compound & system & method & remark & result \\
\hline
free-standing θ-Al$_{2}$O$_{3}$(001) slab (C2/m) with 6 cation layers & Miller indices referred to a 11.8 × 2.9 × 5.6 Å cell, 2×1 surface cell, 3 H$_{2}$O adsorbed per 34 Å² cell on each surface & one-shot HSE06 on r2SCAN+rVV10 orbitals and geometries & this method missed its lab check; some molecules are loosely bound and turn easily; sensitive to the arrangement of H; the k-mesh can miss a band edge & ionisation energy from the bulk band edge (face with the higher vacuum level) 8.23 eV; bulk-referenced ionization potential on the side with the lower vacuum level 7.75 eV \\
free-standing rutile (P42/mnm) TiO$_{2}$(100) slab with 10 cation layers & unpassivated & one-shot HSE06 on r2SCAN+rVV10 orbitals and geometries & not checked against measurements; the k-mesh can miss a band edge & IE (higher-E$_{vac}$ face) 8.50 eV; IP (surface with the lower vacuum level) 8.47 eV \\
m-Hf$_{0.5}$Zr$_{0.5}$O$_{2}$ (-111) slab in vacuum (P21/c, 2 cation layers) & layer-by-layer Hf/Zr alternation, 4 O per surface exchanged for F (2 F per O) in a 44 Å² cell & HSE06 on r2SCAN+rVV10 geometries & this method missed its lab check; it may have no barrier to the lower form; only metastable; the k-mesh can miss a band edge & ionisation energy from the bulk band edge (face with the higher vacuum level) 11.11 eV; bulk-referenced ionization potential on the side with the lower vacuum level 10.54 eV \\
a free-standing (101) film of 5 cation layers cut from monoclinic (P21/c) ZrO2 & bare & HSE06 on r2SCAN+rVV10 geometries & this method missed its lab check; the k-mesh can miss a band edge & mean bulk-based ionization potential (IP) of the top and bottom surfaces 7.13 eV \\
free-standing (100) film of 4 cation layers cut from body-centred tetragonal (P42/mnm) GaN & 5.5 x 5.5 x 3.2 Å reference cell for hkl, uncovered surfaces & one-shot HSE06 on r2SCAN+rVV10 orbitals and geometries & this method missed its lab check; the k-mesh can miss a band edge & mean bulk-based ionization potential (IP) of the top and bottom surfaces 6.46 eV \\
a free-standing (001) film of 8 cation layers cut from polar orthorhombic (Pca21) HfO2 & polar axis c, with 2 H2O taken up on each face per 26 Å² cell, faces named by its polarization as cut & one-shot HSE06 on r2SCAN+rVV10 orbitals and geometries & not checked against measurements; the film left that phase as it relaxed, and what it became depends on the search; sensitive to the arrangement of H; the k-mesh can miss a band edge & ionization potential of the positively poled surface 5.63 eV; IE of the P⁻ face 6.09 eV \\
free-standing rutile (P42/mnm) GeO$_{2}$(110) slab with 4 cation layers & clean film held at +2% biaxial lattice strain & r2SCAN+rVV10 & not checked against measurements; the k-mesh can miss a band edge & energy from the valence band maximum to the vacuum level (average of both surfaces) 8.17 eV; average electron affinity (EA) of the top and bottom surfaces 6.36 eV; computed band gap E$_{g}$ (counting any surface states) 1.82 eV \\
isolated slab with 6 metal-atom layers built from bulk ferroelectric Pca21 Hf$_{0.5}$Zr$_{0.5}$O$_{2}$ in the (100) orientation & polar axis c, Hf and Zr in alternate planes, 1×2 cell, bare, doped with 1 Sr for Hf and 1 O vacancy per 51 Å² cell, dopants in the second cation layer at the face with the lower vacuum level before doping & r2SCAN+rVV10 & not checked against measurements; includes a lasting rearrangement of the host; the k-mesh can miss a band edge & ionisation energy (face with the higher vacuum level before doping) 7.59 eV; ionisation energy (face with the lower vacuum level before doping) 7.07 eV; electron affinity (face with the higher vacuum level before doping) 3.51 eV; electron affinity (face with the lower vacuum level before doping) 2.99 eV; computed band gap E$_{g}$ (counting any surface states) 4.07 eV \\
a free-standing (101) film of 6 cation layers cut from rutile (P42/mnm) SnO2 & with 1 HF taken up on each face per 27 Å² cell & one-shot HSE06 on r2SCAN+rVV10 orbitals and geometries & not checked against measurements; sensitive to the arrangement of H; the k-mesh can miss a band edge & energy from the valence band maximum to the vacuum level (average of both surfaces) 9.26 eV \\
m-HfO$_{2}$ (001) slab in vacuum (P21/c, 6 cation layers) & 2×1 cell, bare, doped with 2 La for Hf and 1 O vacancy per 53 Å² cell, dopants in the middle layers & one-shot HSE06 on r2SCAN+rVV10 orbitals and geometries & not checked against measurements; the doped film is only metastable; the k-mesh can miss a band edge & IE (higher-E$_{vac}$ face) 8.20 eV; IP (surface with the lower vacuum level) 7.59 eV; χ (face with higher E$_{vac}$) 3.33 eV; electron affinity (EA) on the lower-vacuum-level side 2.72 eV; computed band gap E$_{g}$ (counting any surface states) 4.87 eV \\